First-principles data

PBEsol gives TaScLi2 in Pmm2, #25 (ε_[100] = -0.75%, uniaxial) (remark: doubtful: the average over energy may be far from the value at the Fermi level itself, and can even change the other way) a DOS near EF (about ±0.2 eV) of 0.808 states/eV per atom.